Computed values

| Crystal | Space group | System | Theory | Remark | Result |
|---|---|---|---|---|---|
| 4H-SiC | P63mc, No. 186 | vanadium on the silicon site neighboring a silicon vacancy defect, global-minimum configuration found for each charge state | DD-r2SCAN | the spin is unsure; not checked against measurements | relaxation volume (charge -3, Fermi level at the valence band top) 7.4 Å³; relaxation volume (charge -3, Fermi level at the conduction band bottom) 5.9 Å³; slope of the formation energy with tensile biaxial strain in the (001) plane (charge -3, Fermi level at the valence band top) -184 meV/%; slope of the formation energy with tensile strain under uniaxial stress along [100] (charge -3, Fermi level at the valence band top, minimum over orientations) -101 meV/%; slope of the formation energy with tensile strain under uniaxial stress along [100] (charge -3, Fermi level at the valence band top, maximum over orientations) -56 meV/% |
| otherwise H-passivated Si(001)-(2×1) surface | - | band of the symmetric Ge-H stretch of GeH3 bonded to Ge (one mode per cell) at the reacting site after the step Ge2H6(g) → Ge2H5* + H* (at the two atoms of one dimer (bare Si and bare Si)), cell covering 2.4 square nanometres | r2SCAN+rVV10 | the product may have lower forms | mean length of the stretching bonds 1.529 Å; Cartesian force constant between the bond's two atoms (along the bond) 15.7 eV/Å² |
| wurtzite GaN | - | Pt_i defect, charge +1, spin 1/2, about C1 symmetry, nucleus: N with 3 Ga at 1.90 to 2.05 Å and 1 Pt at 1.97 Å, 1.97 Å from the atom with the most spin | r2SCAN on HSE06 geometries | - | quadrupole coupling eQVzz/h of ¹⁴N -1.31 MHz; net spin on the atom (in its Voronoi cell) 0.241 electrons |
| reaction of H3PO4 with Hf(OH)3–OHf(OH)3 (model compound for HfO2) that cleaves the Hf–O linkage in aqueous solution | - | 4 additional explicit water molecules, 1 M etchant, pathway in which the metal first binds the incoming group | LC-ωPBE-D3(BJ)/SMD//B3LYP-D4 | this method missed its lab check; the change with temperature is unreliable; the metal has fewer neighbors than in many solids, so may react far more easily than its film; the metal may hold too few waters; ωB97M-V's barriers on metals are below measured ones; forms with a further bridge, which can be much lower, were left out | log10 of the Eyring rate per bond in s⁻¹ (80 °C, 1 mol/L of etchant) 5.2; log10 of the Eyring rate per bond in s⁻¹ (160 °C, 1 mol/L of etchant) 6.7 |